Calculated properties

1. PdIn (space group #221), +2.25% uniaxial deformation along [111], cell otherwise fixed: HSE06 D(E) averaged from about 0.2 eV below to about 0.2 eV above E$_F$ 0.270 states/eV per atom, average Fermi velocity 12.80 10⁵ m/s, ΔE vs. the undeformed cell 5.885 meV/atom, uniaxial tensile stress (negative in compression) 4.178 GPa
2. L10 FePt (space group P4/mmm), +2% uniaxial strain along [100]: HSE06 (remark: without LO-TO splitting) maximum zone-center phonon frequency (no LO-TO splitting) 237 1/cm